Calculated properties

an NMR calculation (GIPAW in r2SCAN-L) gives GaV3O9 (C2/c) (element: O) a largest span of ¹⁷O's shielding of 972 ppm.